Computed values

Within DFT (r2SCAN), Al segregant at the Σ3 (112)[11̄0] STGB in bcc W (solute concentration at the boundary of 1 atom/0.74 nm²) (remark: not checked against measurements) is found to have a surface segregation energy from a substitutional site in bulk W, solute at its most stable site on either fracture surface (negative if bound) of -1.39 eV. Within DFT (r2SCAN), tantalum at the coincidence-lattice interface between the (001) faces of W and TiN (0.80 nm² of interface per solute atom, surface cell ratio 8:9, relative rotation 45°, residual TiN strain -0.2% / -0.2%) (remark: not checked against measurements; an idealized interface, with no sites tried inside the TiN) is found to have a fracture-surface segregation energy of a solute from a substitutional site in bulk W to the TiN fracture surface, negative if bound of 4.64 eV.